{"formula": "Mg20NiRh15Bi4", "sg": "I4mm", "xc": "r²SCAN-L", "DOS near EF (about ±0.4 eV) [states/eV per atom]": 0.500}
{"formula": "Ni2Si (dinickel silicide)", "sg": "Pmmn", "case": "(010) surface plane, 9.4 Å film", "xc": "r²SCAN", "electron work function [eV]": 5.0, "measured": "Ni2Si (Pnma): work function = 4.79 eV (polycrystal)"}
{"formula": "La4CoBi2", "sg": "I4/mmm", "xc": "r²SCAN", "enthalpy of formation [eV atom⁻¹]": -0.8}
{"formula": "MgZn5S2Se4", "sg": "Cm", "xc": "r²SCAN", "a [Å]": 20.61, "b-axis lattice constant [Å]": 3.971, "c-axis length [Å]": 6.516}
{"formula": "Rb2AcOsO6", "sg": "Fm-3m", "case": "(110) surface plane, 9.2 Å film", "xc": "r²SCAN", "average nearest-neighbor distance [Å]": 2.123, "film thickness measured between the outermost atomic centers [Å]": 8.545, "shortest interatomic distance [Å]": 1.767}
{"formula": "NbPt3", "sg": "I4/mmm", "case": "neutral interstitial boron atom (B_i), 36-atom cell", "xc": "r²SCAN", "largest host-atom relaxation distance [Å]": 0.190}
{"formula": "SiC (carborundum)", "sg": "P3m1", "case": "rhodium on the silicon site (RhSi) (site 5 of 5), 1 in 20", "xc": "r²SCAN", "remark": "doubtful: the moment doesn't fit the electron count, so bands are partly filled on this k-mesh", "computed maximum bandgap in the neighbourhood of the Fermi energy [eV]": 0.767, "computed energy gap between occupied and unoccupied states [eV]": 0.000, "measured": "undoped SiC (2H, P63mc): band gap = 3.3 eV (indirect)"}
{"formula": "Y6RuI10", "sg": "P-1", "case": "neutral ruthenium antisite on the iodine site (RuI) (site 2 of 5), 34-atom cell, from the pure elements", "xc": "GGA-PBEsol", "ΔEf [eV]": 4.5}
{"formula": "BaGdO2", "sg": "R-3m", "xc": "SevenNet-l3i5 (machine-learned potential)", "cell volume per atom [A^3/atom]": 18}
{"formula": "BaZrSn2O7", "sg": "C2", "xc": "r²SCAN", "direction-averaged hole mass mh (harmonic mean) [m_0]": 2.999}
{"formula": "Mn2Co3Al", "sg": "Cmmm", "case": "(100) surface plane, 7.9 Å film", "xc": "r²SCAN", "electron work function [eV]": 4.4}
{"formula": "keatite (silicon(IV) oxide)", "sg": "P43212", "case": "silver on the silicon site (AgSi) (site 1 of 2), 1 in 12", "xc": "GGA-PBEsol", "total magnetization of the cell [Bohr magnetons]": 1, "maximum site-projected spin moment [Bohr magnetons]": 0.157}